silicon (Fd3̄m, No. 227), brittle cleavage along a (111) sheet of Zn solutes occupying Si lattice sites, 1.95 Zn per nm² or 1 per 4 primitive cells of the plane, neutral cell, cut between atomic planes 2.36 Å apart, with Zn on the relaxed surface after cleaving | r2SCAN meta-GGA (remark: may depend on the slab's thickness; may be a surface state) | ionization energy from the highest occupied level of the Zn-containing surface: 4.88 eV
a 4-layer stack of BN in Ab Bc Ca Ac stacking, sites lettered from the bottom, anions in capitals | rev-vdW-DF2 (remark: not checked against measurements) | electrostatic potential offset of layer 2 relative to layer 1 (averaged over each layer's atoms, layers labelled from the bottom): 162.7 mV | electrostatic potential offset of layer 3 relative to layer 2 (averaged over each layer's atoms, layers labelled from the bottom): 139.2 mV | electrostatic potential offset of layer 4 relative to layer 3 (averaged over each layer's atoms, layers labelled from the bottom): -24.0 mV
thermally activated (plasma-free) ALD of WSi₂ on tetragonal WSi₂(112) with Si termination, half-cycles in the order WBr₅, Si₂H₆, doses: 10 Pa for 2 s then 100 Pa for 10 s, with 5 s purges | a mean-field microkinetic model on rev-vdW-DF2 (worse than guessing on published processes) (remark: this model missed its lab check; growth from the precursor alone may be false; some by-products' volatility is assumed; saturation is unsure, as dense layers rebuild the surface; no growth of WSi2; that may be false, as this functional puts deposition too far uphill; not yet steady) | net growth per cycle of silicon at a deposition temperature of 100 °C: 0.0054 atoms/nm² | net growth per cycle of tungsten at a deposition temperature of 100 °C: 0.00 atoms/nm²
PdBi (P63/mmc) | PBEsol + Boltzmann transport (remark: the same calculation in r2SCAN missed its lab check) | electrical resistivity due to phonon scattering at 673 K, current along a: 23.9 uOhm cm | phonon-limited electrical resistivity along c at 673 K: 30.9 uOhm cm | ρ_ph,avg at 673 K (average over directions): 25.9 uOhm cm
bare (1̄11) surface of monoclinic HfO₂, surface Hf atom (bonded to 6 O, and to Cl of the adsorbate; 1.0 Å below the adsorbate-free surface's top heavy atom; one of 2 alike) beside intact adsorbed MoO2Cl2, coverage 0.76 per nm² | PBEsol ΔSCF on r2SCAN+rVV10 geometries (remark: its lab check passed, but had no case like this; its calibration, in a metal, may not carry over; less sure for a transition metal in a compound) | Hf 4f7/2 core-level binding energy (CLBE, from the surface's pre-adsorption vacuum level, aligned to one measured peak): 21.34 eV
amorphous SiO2 with 4.1 OH per nm², reaction O-H* + HfCpCl3 → O-HfCl3* + CpH (HfCpCl3 = trichloro(cyclopentadienyl)hafnium) at a full inhibitor layer of (dimethylamino)trimethylsilane (bound by SiMe3(NMe2) + H* → SiC3H9* + C2H7N; 2.8 per nm²), less one molecule per cell,, 1.45 nm² cell, gas at 10 Pa | transition-state theory on HSE06-D3(BJ)//r2SCAN+rVV10 (remark: not checked against measurements; one patch of a glass that a learned potential made; the slab has a lower form; with estimated vibrations) | log10 of the net rate per site in s⁻¹ at 150 °C, for this reaction in the absence of competing ones: -11.1 | log10 of the net rate per site in s⁻¹ at 250 °C, for this reaction in the absence of competing ones: -9.4 | log10 of the net rate per site in s⁻¹ at 350 °C, for this reaction in the absence of competing ones: -8.3
splitting of Al(CH₃)₃Cl* into Al(CH₃)₂Cl* + CH₃* on the mixed aluminum/nickel-terminated NiAl(110) surface | RPBE//rev-vdW-DF2 (remark: this method puts whole depositions too far uphill) | ΔE of reaction with adsorbates at infinite separation: -0.22 eV
4H-silicon carbide, oxygen–arsenic complex (O_C–As_Si), in its lowest form at each charge | HSE06 hybrid DFT (remark: the pair may not be bound; a charge isn't stable at this strain; not checked against measurements) | ΔE_form (+2% biaxial strain, (001) plane, q = +3, E_F at VBM): 224 meV | change in defect formation energy at -1% strain under uniaxial stress along [100] for charge state +3, most favorable orientation, Fermi level at the VBM: 206 meV | change in defect formation energy at +1% strain under uniaxial stress along [100] for charge state +3, most favorable orientation, Fermi level at the VBM: 102 meV
the gas-phase dissociative ionization e⁻ + AlMe(iPr) → AlMe⁺ + iPr + 2 e⁻ | r2SCAN-D4//ωB97X-D3(BJ) (remark: not checked against measurements) | thermochemical threshold at 0 K: 9.04 eV
the reaction CH3N(C)CH2C(CH2)O* → CH3N(C)CH2C(CH)O* + H* on Ni(111) | harmonic transition-state theory on rev-vdW-DF2 (remark: this method missed its lab check on barriers) | lg(k_fwd/s⁻¹) at 200 °C: 7.8 | lg(k_fwd/s⁻¹) at 300 °C: 8.7 | lg(k_fwd/s⁻¹) at 400 °C: 9.4 | base-10 logarithm of the per-site reverse rate constant in s⁻¹ at 300 °C and unit coverages: 8.3
reaction Rh(C2H4)2(Cp)* → Rh(C2H4)2* + (Cp)* on Rh(111) precovered with 12.7 H per nm², 1.57 nm² cell | RPBE//rev-vdW-DF2 (remark: the clean surface's value is doubtful; DFT didn't follow the whole path; the saddle is mainly another motion than the bond's breaking) | transition-state destabilization relative to the clean surface, both energies referenced to the gas (positive = less stable): 0.54 eV
DB_Si (Ge2Si back-bond configuration) near the Si₀.₇₅Ge₀.₂₅(001)/SiO₂/HfO₂ interface (Si₀.₇₅Ge₀.₂₅ at the in-plane lattice constant of Si), 0.6 Å into the Si0.75Ge0.25 from interface 4, the lower (001) face of Si0.75Ge0.25 against SiO2, total charge 0, reaction: Si• + H2 → Si-H + H | r2SCAN meta-GGA (remark: one path at one site in one model; the released atom ends up bonded, not free; an end point may not be fully relaxed; the same calculation in HSE06 missed its lab check) | relative energy of the initial state (zero: separated neutral dangling bond and H₂ gas molecule): 0.29 eV | TS energy referenced to the separated reactants, neutral dangling bond and gas-phase H₂: 1.27 eV | ΔE of reaction, isolated reactants to isolated products: 1.32 eV